Simulation summary

| crystal | space group | method | average bond length from Li to its 9 closest atoms [Å] |
|---|---|---|---|
| Cd8La2LiZn | Pmm2 | r²SCAN | 2.850 |